Calculated properties

4H-silicon carbide (space group P6_3mc), F_C-V_Si, hexagonal C site plus cubic (k) Si site, M(q = 0) = 1 μ_B, M(q = -1) = 0 μ_B by HISS (remark: such values missed their lab check) → relaxation energy (charge 0, from the geometry of charge -1) 0.45 eV, Huang Rhys factor (charge 0, from the geometry of charge -1) 6.1, effective phonon energy (charge 0, along the 0/-1 configuration coordinate) 68 meV, relaxation energy (charge -1, from the geometry of charge 0) 0.47 eV, Huang Rhys factor (charge -1, from the geometry of charge 0) 6.1, effective phonon energy (charge -1, along the 0/-1 configuration coordinate) 72 meV
monoclinic IGZO (InGaZnO4) (space group P2/m), Re_Ga center, cation-ordered structure, total magnetic moment 2 μB for q = +2 and 3 μB for q = +1 by DFT-r2SCAN (remark: one charge would lose its carrier to a band; such values missed their lab check) → relaxation energy (charge +2, from the geometry of charge +1) 1.29 eV, Huang Rhys factor (charge +2, from the geometry of charge +1) 47, effective phonon energy (charge +2, along the +2/+1 configuration coordinate) 24 meV, effective phonon energy (charge +1, along the +2/+1 configuration coordinate) 23 meV, emission width at 0 K (hole capture at charge +1) 0.48 eV
diamond cubic silicon, V_Si-H_i, N↑ − N↓ equivalent to 1 μB at q = 0 and 2 μB at q = -1 by HISS (remark: the spin is unsure; such values missed their lab check) → relaxation energy (charge 0, from the geometry of charge -1) 0.14 eV, Huang Rhys factor (charge 0, from the geometry of charge -1) 9.7, effective phonon energy (charge 0, along the 0/-1 configuration coordinate) 14 meV, relaxation energy (charge -1, from the geometry of charge 0) 0.29 eV, Huang Rhys factor (charge -1, from the geometry of charge 0) 20, effective phonon energy (charge -1, along the 0/-1 configuration coordinate) 14 meV
beta-silicon nitride, Sn_Si center, N↑ − N↓ equivalent to 0 μB at q = 0 and 1 μB at q = -1 by DD-r2SCAN (remark: one charge is never the lowest (negative U); such values missed their lab check) → relaxation energy (charge 0, from the geometry of charge -1) 1.78 eV, Huang Rhys factor (charge 0, from the geometry of charge -1) 64, effective phonon energy (charge 0, along the 0/-1 configuration coordinate) 25 meV, relaxation energy (charge -1, from the geometry of charge 0) 1.15 eV, Huang Rhys factor (charge -1, from the geometry of charge 0) 37, effective phonon energy (charge -1, along the 0/-1 configuration coordinate) 26 meV
alpha-quartz SiO2 (space group P3221), interstitial Si, net spin 0 μB at charge +2 and 1 μB at charge +1, in a metastable form at charge +2 by DFT-r2SCAN (remark: such values missed their lab check) → relaxation energy (charge +2, from the geometry of charge +1) 2.25 eV, relaxation energy (charge +1, from the geometry of charge +2) 2.44 eV
monoclinic gallium oxide, As_O center, O site surrounded by 4 Ga atoms averaging 2.01 Å away, m_tot(q = +5) = 0 μB, m_tot(q = +4) = 1 μB by DFT-HSE06 (remark: it has rearranged away from the named sites; the same atoms are lower as another defect; one charge is never the lowest (negative U); an unsure charge correction; from an extrapolated curve; such values missed their lab check) → relaxation energy (charge +4, from the geometry of charge +5) 1.74 eV, Huang Rhys factor (charge +4, from the geometry of charge +5) 52
baddeleyite-type hafnium oxide, Re_Hf center, N↑ − N↓ equivalent to 2 μB at q = -1 and 3 μB at q = -2 by HISS (remark: a lower electronic state was found; one charge is never the lowest (negative U); the spin is unsure; from an extrapolated curve; such values missed their lab check) → relaxation energy (charge -2, from the geometry of charge -1) 3.31 eV
monoclinic zirconia, Os_Zr center, N↑ − N↓ equivalent to 2 μB at q = 0 and 1 μB at q = -1 by DD-r2SCAN (remark: such values missed their lab check) → relaxation energy (charge 0, from the geometry of charge -1) 0.88 eV, Huang Rhys factor (charge 0, from the geometry of charge -1) 16, effective phonon energy (charge 0, along the 0/-1 configuration coordinate) 49 meV, relaxation energy (charge -1, from the geometry of charge 0) 0.88 eV, Huang Rhys factor (charge -1, from the geometry of charge 0) 16, effective phonon energy (charge -1, along the 0/-1 configuration coordinate) 47 meV
wurtzite gallium nitride, N_i center, N↑ − N↓ equivalent to 1 μB at q = +2 and 2 μB at q = +1 by HISS (remark: such values missed their lab check) → relaxation energy (charge +2, from the geometry of charge +1) 1.05 eV, Huang Rhys factor (charge +2, from the geometry of charge +1) 28, effective phonon energy (charge +2, along the +2/+1 configuration coordinate) 34 meV, relaxation energy (charge +1, from the geometry of charge +2) 1.29 eV, Huang Rhys factor (charge +1, from the geometry of charge +2) 31, effective phonon energy (charge +1, along the +2/+1 configuration coordinate) 39 meV
MgO (space group Fm-3m), P on O's site, net spin 0 μB at charge +5 and 1 μB at charge +4 by HISS (remark: it has rearranged away from the named sites; one charge is never the lowest (negative U); an unsure charge correction; such values missed their lab check) → relaxation energy (charge +5, from the geometry of charge +4) 3.56 eV, relaxation energy (charge +4, from the geometry of charge +5) 2.25 eV
hexagonal lanthanum oxide, V_O center, O site surrounded by 6 La atoms averaging 2.73 Å away, m_tot(q = 0) = 0 μB, m_tot(q = -1) = 1 μB by DFT-r2SCAN (remark: one charge is never the lowest (negative U); one charge would lose its carrier to a band; such values missed their lab check) → relaxation energy (charge 0, from the geometry of charge -1) 0.84 eV, Huang Rhys factor (charge 0, from the geometry of charge -1) 23, effective phonon energy (charge 0, along the 0/-1 configuration coordinate) 29 meV, effective phonon energy (charge -1, along the 0/-1 configuration coordinate) 24 meV
α-alumina, Au_i center, N↑ − N↓ equivalent to 1 μB at q = 0 and 0 μB at q = -1 by HISS (remark: one charge is never the lowest (negative U); such values missed their lab check) → relaxation energy (charge 0, from the geometry of charge -1) 1.87 eV, relaxation energy (charge -1, from the geometry of charge 0) 1.65 eV
cubic carbon (C) (space group Fd-3m), Hf_C center, N↑ − N↓ equivalent to 0 μB at q = 0 and 1 μB at q = -1 by HISS (remark: such values missed their lab check) → relaxation energy (charge 0, from the geometry of charge -1) 0.03 eV, Huang Rhys factor (charge 0, from the geometry of charge -1) 1.5, effective phonon energy (charge 0, along the 0/-1 configuration coordinate) 19 meV, relaxation energy (charge -1, from the geometry of charge 0) 0.72 eV, Huang Rhys factor (charge -1, from the geometry of charge 0) 39, effective phonon energy (charge -1, along the 0/-1 configuration coordinate) 19 meV